First-principles data

compound	space group	case	functional	remark	result
NiTiSi<sub>2</sub>	-	(100) film, thickness ≈ 11 Å, indices referred to the ordered cell	HSE06	-	electron work function 4.5 eV
Zn<sub>3</sub>Cs<sub>2</sub>S<sub>4</sub>	#72	neutral S vacancy, 36-atom cell, μ<sub>i</sub> = μ<sub>i</sub>(pure element)	PBEsol	-	ΔE<sub>f</sub> 3.1 eV
GaInNb<sub>4</sub>C<sub>2</sub>	#187	neutral Nb interstitial, 32-atom cell, μ<sub>i</sub> = μ<sub>i</sub>(pure element)	PBEsol	-	ΔE<sub>f</sub> 2.0 eV
Mn<sub>5</sub>Nb<sub>4</sub>Zr(101) surface	#123	film thickness 9.0 Å	HSE06	-	calculated energy band gap 0.0 eV
Ga3 Mn1 Y2	P63/mmc	-	PBEsol	-	c<sub>13</sub> 46.07 GPa; c<sub>33</sub> 179.5 GPa; c<sub>44</sub> 55.41 GPa; maximum local spin moment 2.815 μB; ν<sub>H</sub> 0.219
TaNi	P4/nmm	(001) surface, 5.8 Å film	TM	-	D(E) averaged from about 0.2 eV below to about 0.2 eV above E<sub>F</sub> 1.581 states/eV per atom
ThS2	Fm-3m	(110) surface, 11.7 Å film	PBEsol+SOC	-	surface energy σ 0.8 J/m^2
FeTiK<sub>2</sub>O<sub>6</sub>	#99	neutral O vacancy (next to 1 Ti), 40-site supercell	PBEsol+DMFT	-	largest screened d-shell local moment in the paramagnetic phase 3.823 μB; largest instantaneous d-shell magnetic moment 3.955 μB
HfNi3Zn2	P-3m1	(10-10) surface, 3.6 Å film	PET-OMat-S (machine-learned potential)	-	surface energy σ 1.7 J/m^2
BiTeO<sub>4</sub>	#9	neutral Bi-on-Te antisite defect (6-fold site), 24-atom cell, μ<sub>i</sub> = μ<sub>i</sub>(pure element)	MACE-MPA-0 (machine-learned potential)	-	ΔE<sub>f</sub> 1.8 eV
ZrCuF<sub>6</sub>	#12	-	PBEsol	-	V/N 16 A^3/atom
MgYNiCu	F-43m	(110) surface, 9.2 Å film	HSE06	doubtful: the k-mesh, or the interpolation on it, may be too coarse	D(E) averaged from about 0.2 eV below to about 0.2 eV above E<sub>F</sub> 0.559 states/eV per atom
MnTl<sub>2</sub>MgF<sub>6</sub>	#225	O atom occupying a F lattice site, 1/18 substitution	SOGGA	-	cell spin magnetic moment 14 μB; maximum local spin moment 4.550 μB
pyrochlore Ir<sub>2</sub>Y<sub>2</sub>O<sub>7</sub>	-	Cl atom occupying an O lattice site (next to 2 Ir), 1/28 substitution	r2SCAN	-	D(E) averaged from about 0.4 eV below to about 0.4 eV above E<sub>F</sub> 0.408 states/eV per atom
PdTa<sub>8</sub>	-	(100) film, roughly 10 Å in thickness, outermost Ta sites occupied by Nb	r2SCAN	-	D(E) averaged from about 0.2 eV below to about 0.2 eV above E<sub>F</sub> 1.044 states/eV per atom
La<sub>2</sub>SrO<sub>4</sub>	#227	Hf atom occupying a La lattice site, 1/8 substitution	PBEsol	doubtful: the moment doesn't fit the electron count, so bands are partly filled on this k-mesh	cell spin magnetic moment 0.778 μB; maximum local spin moment 0.034 μB
ZrNbSe4	-	Sb substituting for Zr in a sheet, 1 in 6	HSE06	-	electron work function 5.3 eV
Ag<sub>14</sub>PdPt	#38	neutral Ag vacancy (site 4 of 7), 32-atom cell, μ<sub>i</sub> = μ<sub>i</sub>(pure element)	r2SCAN	-	ΔE<sub>f</sub> 0.7 eV
Sn<sub>2</sub>AuSb(11-20) surface	#160	film thickness 6.2 Å	HSE06	doubtful: it includes the strain energy of another functional's geometry	surface energy σ 0.4 J/m^2
Rh<sub>5</sub>Sr<sub>2</sub>Ge<sub>4</sub>	#69	Sb atom occupying a Ge lattice site, 1/12 substitution	PBEsol	-	ΔE<sub>sub</sub> 0.3 eV
Rb2K2AuBr2Cl	P2/m	-	r2SCAN	-	bulk modulus K 15 GPa
Rh<sub>3</sub>IrY<sub>2</sub>Ge<sub>4</sub>	#115	-	r2SCAN-L	-	D(E) averaged from about 0.4 eV below to about 0.4 eV above E<sub>F</sub> 0.477 states/eV per atom
CuCo<sub>2</sub>Ti<sub>3</sub>(10-10) surface	#164	film thickness 10.9 Å	PBEsol	-	surface energy σ 2.3 J/m^2
RuW<sub>2</sub>HfO<sub>8</sub>	#35	N atom occupying an O lattice site (site 1 of 4), 1/16 substitution	HSE06	-	ΔE<sub>sub</sub> 2.8 eV